Simulation summary

* Mo(C2H4)I3 adsorbed on Mo(110): optB88-vdW//rev-vdW-DF2 (remark: the same calculation in rev-vdW-DF2 missed its lab check; some starts fell apart, so it may be short-lived) formation energy relative to Mo(s), CH₄(g), HI(g) and H₂(g) -5.44 eV
* Rh (Fm3̄m, cubic), in tension along [110], other stresses relaxed: r²SCAN d_min(Rh–Rh) at peak stress (neighbor pairs of the unstrained lattice) 2.66 angstrom, length of the longest original Rh–Rh bond at the stress maximum 2.96 angstrom
* low-density a-InGaZnO₄ model with ρ = 5.53 g·cm⁻³, O atom (bonded to 3 In and 1 Zn at 1.92 to 2.33 Å), defect-free, quenched sample 8: LAK on r2SCAN geometries (remark: such values missed their lab check; a learned potential made the glass; the sign means little, as η is near 1) ¹⁷O QCC (C_Q) -1.80 MHz
* clean (100) surface of TiN, reaction H2 → H* + H* (dissociative adsorption), 1.16 nm² cell: r2SCAN+rVV10 TS bond length of the H–H bond that is cleaved 1.15 angstrom, lower bound on the imaginary frequency of the transition state 1103 cm^-1
* adsorbed PF₃ on Ru(0001): optB88-vdW//rev-vdW-DF2 (remark: the same calculation in rev-vdW-DF2 missed its lab check) ΔE_ads (negative for stable adsorption) -1.80 eV, E_form (ref. HF(g), PH₃(g), H₂(g)) -3.34 eV
* gas-phase dissociative electron attachment e⁻ + SiEt(NMe2)3 → SiEt(NMe2)2 + NMe2⁻: r2SCAN-D4//ωB97X-D3(BJ) (remark: not checked against measurements) 0 K thermochemical limit for the reaction 3.36 eV
* amorphous SiO2 with 4.1 OH per nm², methoxo(methyl)bis(methylcyclopentadienyl)hafnium adsorbed on a full inhibitor layer of acetic acid (bound by AcOH + OH* → C2H3O2* + H2O; 3.4 per nm²), less one molecule per cell,, 1.45 nm² cell: transition-state theory on r2SCAN+rVV10 (remark: not checked against measurements; one patch of a glass that a learned potential made; the slab has a lower form; with estimated vibrations) Arrhenius E_des for intact molecular desorption at 250 °C 0.96 eV, log10 of the pre-exponential factor for molecular desorption in s⁻¹ at 250 °C 18.8, log10 of the rate coefficient for molecular desorption in s⁻¹ at 150 °C 7.3, log10 of the rate coefficient for molecular desorption in s⁻¹ at 250 °C 9.5, log10 of the rate coefficient for molecular desorption in s⁻¹ at 350 °C 11.0
* gaseous SiHBr3⁻, doublet, anion of: tribromosilane: ωB97X-D3(BJ) zero point energy (ZPE) 0.304 eV, lowest harmonic vibrational frequency 61 cm^-1, largest harmonic wavenumber 2197 cm^-1
* neutral Mo atom interacting with a neutral Ta atom in vacuum, lowest electronic state found, spin-unrestricted: scalar-relativistic r2SCAN net unpaired electron count at an internuclear distance of 0.35 Å 1, net unpaired electron count at an internuclear distance of 0.4 Å 3, net unpaired electron count at an internuclear distance of 0.45 Å 1, net unpaired electron count at an internuclear distance of 0.5 Å 1, net unpaired electron count at an internuclear distance of 0.6 Å 1, net unpaired electron count at an internuclear distance of 0.7 Å 1
* free-standing HfO₂ slab (parent phase: polar orthorhombic Pca21, orientation: (011), cation layers: 8), polar axis c, with 1 × (3 O replaced by 2 N) on each face per 37 Å² cell: r2SCAN+rVV10 (remark: not checked against measurements) layer-resolved ECoN, cation layer 7 from the positive (P+) polar surface 6.3, layer-resolved ECoN, cation layer 8 from the positive (P+) polar surface 4.8
* clean W(110), N,N-dimethylaniline adsorbed, 1.13 nm² cell: rev-vdW-DF2//r2SCAN+rVV10 (remark: this method missed its lab check on desorption) E_ads of the molecule (negative = bound) -3.26 eV
* Cu3Au-type TiPt₃: RPBE unit-cell edge length a 3.971 angstrom; vs expt.: a = 3.898 Å (L1_2, 298 K)
* Si(111) with a full layer of F, one on each top Si atom, etch step (*Si)SiF3 + F(g) → *Si• + SiF4(g) (F• breaking the last Si-Si back bond; once the site has reacted with 2 F2), 1.15 nm² cell: r2SCAN+rVV10 (remark: not checked against measurements; an adsorbed atom starts beneath the surface; its electronic state is in doubt) energy of the adsorbed product state with respect to the separated reactants -5.17 eV, product desorption energy 0.42 eV
* the reaction IrO(acac)* → Ir(acac)* + O* on Ir(111), acac: acetylacetonate: optB88-vdW//rev-vdW-DF2 (remark: the same calculation in rev-vdW-DF2 missed its lab check) forward barrier Ea,fwd, referenced to the adsorbed reactant 0.60 eV
* gas-phase dissociative ionization e⁻ + AlMe2Cl → AlMe2⁺ + Cl + 2 e⁻: PBE0-D3(BJ)//ωB97X-D3(BJ) (remark: not checked against measurements) 0 K thermochemical limit for the reaction 11.35 eV
* bare NiAl (110) substrate, Xe atom (no bond to the surface) of reacted XeF2 (split into Xe (with no bond to the surface) and 2 × F (on Al)), coverage 1.08 per nm²: RPBE ΔSCF on r2SCAN+rVV10 geometries (remark: not checked against measurements; other products may be lower; the hole is probably overscreened in this small cell) XPS chemical shift of Xe 3d5/2 vs. Xe bonded to 2 F in XeF₂(g) (adsorbate-free surface work function added) -4.44 eV